Simulation summary

manganese chromium hafnium oxide MnCrHfO$_{7}$ [P$\bar{3}$1c] by r2SCAN+U+rVV10 (remark: the magnetic order is undecided) -> net magnetic moment μ 0.30 μB/atom